Calculated properties

DFT-r2SCAN gives Ti3NiRh2Ga3 [No. 189] a states at the Fermi level of 0.21 per eV per atom.